Simulation summary

Compound, Case, Functional, Remark, Energy of the heaped or upright form less the flat-lying form [eV]
Au_2 adsorbed on NH-for-N substituted TiN(111) (the next N layer fully replaced by NH), unreacted with the surface, RPBE, the same calculation in r2SCAN+rVV10 missed its lab check; an idealized termination, -0.10
4-atom molybdenum cluster adsorbed on the α-cristobalite SiO2(101) surface bearing 2.4 trimethylsiloxy and 2.4 OH groups per nm², unreacted with the surface, r2SCAN+rVV10, "this method missed its lab check; may include a change of the surface itself; an atom lies within the surface; rests on an intact structure that is metastable against reacting with the surface; the flat form may be barely stable, or a saddle; the flat form isn't level", -0.56
"a 3-atom Ir cluster on hydroxylated α-Al2O3(0001), with 15.3 bridging OH per nm²", unreacted with the surface, r2SCAN+rVV10, this method missed its lab check; the flat form isn't level, -0.76
a 4-atom W cluster on monolayer MoS2, unreacted with the surface, rev-vdW-DF2, the same calculation in r2SCAN+rVV10 missed its lab check; rests on an intact structure that is metastable against reacting with the surface; the flat form isn't level, -1.20